Simulation summary

Crystal	Symmetry	Case	Method	Remark	Surface energy γ [J/m2]
O8SrV3(100) surface	C2/m	film 12.9 angstroms in thickness	SOGGA	doubtful: it includes the strain energy of another functional's geometry	1.08
In5Te2Se2S	R3m	(11-20) surface, 4.2 Å film	PBEsol	-	0.23
B2La2N3Ni2Y(100) surface	I4/mmm	film 5.5 angstroms in thickness	HISS	doubtful: it includes the strain energy of another functional's geometry	1.72
AsBaCu(100) surface	I41md	film 6.6 angstroms in thickness	PET-OMat-S+D3(BJ) (machine-learned potential)	-	1.06
Y2PtTe	R3m	(11-20) surface, 8.3 Å film	PBEsol	-	1.09
Mn2PuSi2(100) surface	I4/mmm	film 3.8 angstroms in thickness	PBEsol+SOC	doubtful	2.32
Pd8Pt(001) surface	I4/mmm	film 7.8 angstroms in thickness	BEEF-vdW	doubtful: it includes the strain energy of another functional's geometry	1.50
AlGa4InSb6(010) surface	Cm	film 6.5 angstroms in thickness	HSE06	-	0.45
alpha-hafnium diantimonide(010) surface	-	film 18.7 angstroms in thickness	PBEsol	-	0.99
BiCa2MgSb(100) surface	Cmc21	film 9.4 angstroms in thickness	N12-SX	doubtful: it includes the strain energy of another functional's geometry	0.80
ordered CdSe0.6Te0.4(100) surface	I-4m2	film 6.6 angstroms in thickness	PET-OMat-S (machine-learned potential)	-	0.25
KRhSe2(11-20) surface	R-3m	film 5.8 angstroms in thickness	r2SCAN	-	0.70
SnTaTi(001) surface	I4/mmm	film 7.3 angstroms in thickness	PET-OMAD-S (machine-learned potential)	-	0.84
zinc diphosphide(100) surface	Pna21	film 4.6 angstroms in thickness	r2SCAN+D3(BJ)	-	0.78
Au6Ba2GaZn(10-10) surface	R-3m	film 7.9 angstroms in thickness	PBEsol	-	0.72
RhCo2Ni	P3m1	(11-20) surface, 7.7 Å film	r2SCAN	doubtful: it includes the strain energy of another functional's geometry	2.33
Cd5MgTe6(010) surface	Cm	film 13.7 angstroms in thickness	BLYP	doubtful: it includes the strain energy of another functional's geometry	0.16
Hf3Co2Au3	P-62m	(10-10) surface, 18.0 Å film	PBEsol	-	2.47
AsCuGa2Se2(100) surface	Cmc21	film 11.9 angstroms in thickness	PBEsol	-	0.29
Ga5As3Sb2	I-4m2	(100) surface, 4.1 Å film	HSE06	-	0.46
WZn3Zr4(110) surface	P4/mmm	film 4.7 angstroms in thickness	PBEsol	-	1.92
HfN2Nb(010) surface	Pbcm	film 10.5 angstroms in thickness	HSE06	doubtful: it includes the strain energy of another functional's geometry	2.12
AgInZr2(110) surface	P4/mmm	film 4.4 angstroms in thickness	PET-MAD-S 1.6 (machine-learned potential)	-	1.44
ordered PbSe0.4Te0.6(100) surface	I4/mmm	film 8.9 angstroms in thickness	HSE06	doubtful: it includes the strain energy of another functional's geometry	0.21